First-principles data

With ωB97X-D3(BJ), we obtain for gaseous InCl3 a μ of 0.01 D.

Calculations on gaseous VEtCl3 (name: trichloro(ethyl)vanadium) with ωB97M-V without VV10//ωB97X-D3(BJ) yield a dipole moment μ of 2.37 D.

With PBE0-D3(BJ), we obtain for gaseous GeMe3(nBu) a μ of 0.11 D, an orbital energy of the HOMO of -7.52 eV, a calculated E_LUMO − E_HOMO of 7.26 eV, an E_ZPE of 609.0 kJ mol⁻¹, a standard absolute molar entropy, 298 K of 479 J/(mol K) and a harmonic vibrational frequency of the most intense IR band of 837 cm^-1.

With PBE0-D3(BJ), we obtain for gaseous HfCl4(C2H4) a μ of 2.90 D, an orbital energy of the HOMO of -8.71 eV, a calculated E_LUMO − E_HOMO of 6.54 eV, an E_ZPE of 152.6 kJ mol⁻¹, a standard absolute molar entropy, 298 K of 462 J/(mol K) and a harmonic vibrational frequency of the most intense IR band of 382 cm^-1.

With scalar-relativistic r²SCAN, we obtain for the Ir + Hg system (two neutral atoms in free space) (lowest electronic state found, positive if the Hg end is positive) an electric dipole moment at an internuclear distance of 1 Å of 0.39 D, an electric dipole moment at an internuclear distance of 1.1 Å of -0.82 D, an electric dipole moment at an internuclear distance of 1.2 Å of -1.17 D, an electric dipole moment at an internuclear distance of 1.3 Å of -1.15 D, an electric dipole moment at an internuclear distance of 1.4 Å of -0.35 D and an electric dipole moment at an internuclear distance of 1.5 Å of 0.28 D.

Calculations on the Cu + Ga system (two neutral atoms in free space) (lowest electronic state found, positive if the Ga end is positive) with scalar-relativistic r²SCAN yield an electric dipole moment at an internuclear distance of 0.6 Å of 0.65 D, an electric dipole moment at an internuclear distance of 0.7 Å of -0.20 D, an electric dipole moment at an internuclear distance of 0.8 Å of -0.08 D, an electric dipole moment at an internuclear distance of 0.9 Å of 0.02 D, an electric dipole moment at an internuclear distance of 1 Å of -0.86 D and an electric dipole moment at an internuclear distance of 1.1 Å of 0.55 D.

Calculations on gaseous ZrF(OH)2 (name: fluorodihydroxozirconium) with ωB97M-V without VV10//ωB97X-D3(BJ) yield a dipole moment μ of 2.76 D.

With ωB97X-D3(BJ), we obtain for gaseous Hf(OSiH2OSiH2OH)(CH3)Cp2 a μ of 4.31 D.

Calculations on gaseous Sn(C12H28NP2Te2)2 (C12H28NP2Te2 has SMILES CC(C)P(=[Te])(N=P([Te-])(C(C)C)C(C)C)C(C)C) (from the crystal with space group C2/c, 4 formula units per primitive cell) with rev-vdW-DF2 yield a μ of 2.65 D and an average tin–tellurium bond length of 3.035 Å.

With scalar-relativistic r²SCAN, we obtain for an isolated pair of neutral Ge and Sr atoms (lowest electronic state found, positive if the Sr end is positive) an electric dipole moment at an internuclear distance of 0.3 Å of 2.50 D, an electric dipole moment at an internuclear distance of 0.35 Å of 2.03 D, an electric dipole moment at an internuclear distance of 0.4 Å of -1.69 D, an electric dipole moment at an internuclear distance of 0.45 Å of 2.61 D, an electric dipole moment at an internuclear distance of 0.5 Å of 2.20 D and an electric dipole moment at an internuclear distance of 0.6 Å of 3.26 D.

Calculations on gaseous CH3N(CH3)SiH2NHSiH2NH2 with ωB97X-D3(BJ) yield a μ of 0.96 D.

Calculations on the N + Hg system (two neutral atoms in free space) (lowest electronic state found, positive if the Hg end is positive) with scalar-relativistic r²SCAN yield an electric dipole moment at an internuclear distance of 0.5 Å of -3.21 D, an electric dipole moment at an internuclear distance of 0.6 Å of -2.21 D, an electric dipole moment at an internuclear distance of 0.7 Å of -1.95 D, an electric dipole moment at an internuclear distance of 0.8 Å of -1.79 D, an electric dipole moment at an internuclear distance of 0.9 Å of -1.38 D and an electric dipole moment at an internuclear distance of 1 Å of -0.71 D.

Calculations on an isolated pair of neutral Y and Pb atoms (lowest electronic state found, positive if the Pb end is positive) with scalar-relativistic r²SCAN yield an electric dipole moment at an internuclear distance of 2.4 Å of -2.90 D and an electric dipole moment at an internuclear distance of 2.6 Å of -3.29 D.

Calculations on an isolated pair of neutral C and As atoms (lowest electronic state found, positive if the As end is positive) with scalar-relativistic r²SCAN yield an electric dipole moment at an internuclear distance of 1.5 Å of 1.18 D.

Calculations on gaseous WH(C2H5)Cp2 with ωB97X-D3(BJ) yield a μ of 1.84 D.

Calculations on gaseous SiMe3(SiCl3) with PBE0-D3(BJ) yield a μ of 3.16 D, an orbital energy of the HOMO of -7.87 eV, a calculated E_LUMO − E_HOMO of 7.48 eV, an E_ZPE of 308.0 kJ mol⁻¹, a standard absolute molar entropy, 298 K of 474 J/(mol K) and a harmonic vibrational frequency of the most intense IR band of 869 cm^-1.

Calculations on the F + Sn system (two neutral atoms in free space) (lowest electronic state found, positive if the Sn end is positive) with scalar-relativistic r²SCAN yield an electric dipole moment at an internuclear distance of 0.5 Å of 1.78 D, an electric dipole moment at an internuclear distance of 0.6 Å of -0.83 D, an electric dipole moment at an internuclear distance of 0.7 Å of -1.24 D, an electric dipole moment at an internuclear distance of 0.8 Å of -1.69 D, an electric dipole moment at an internuclear distance of 0.9 Å of -4.12 D and an electric dipole moment at an internuclear distance of 1 Å of -2.90 D.

Calculations on gaseous InMe2(hfac) (name: (hexafluoroacetylacetonato)dimethylindium) with ωB97M-V without VV10//ωB97X-D3(BJ) yield a dipole moment μ of 2.25 D.

With ωB97X-D3(BJ), we obtain for gaseous WH(SiH3)(CO)5 a μ of 0.84 D.

Calculations on gaseous ZrCl3(OSiMe3) (name: trichloro(trimethylsiloxo)zirconium) with ωB97M-V without VV10//ωB97X-D3(BJ) yield a dipole moment μ of 3.52 D.

Calculations on gaseous MgEt(NH2) (name: amido(ethyl)magnesium) with ωB97M-V without VV10//ωB97X-D3(BJ) yield a dipole moment μ of 0.19 D.

Calculations on the Li + Na system (two neutral atoms in free space) (lowest electronic state found, positive if the Na end is positive) with scalar-relativistic r²SCAN yield an electric dipole moment at an internuclear distance of 0.25 Å of -0.68 D, an electric dipole moment at an internuclear distance of 0.3 Å of -0.74 D, an electric dipole moment at an internuclear distance of 0.35 Å of -0.66 D, an electric dipole moment at an internuclear distance of 0.4 Å of -0.39 D, an electric dipole moment at an internuclear distance of 0.45 Å of -1.84 D and an electric dipole moment at an internuclear distance of 0.5 Å of -0.59 D.

Calculations on gaseous GeMe2Br2 (name: dibromodimethylgermane) with ωB97M-V without VV10//ωB97X-D3(BJ) yield a dipole moment μ of 2.99 D.

Calculations on gaseous InF2 with ωB97X-D3(BJ) yield a μ of 3.34 D.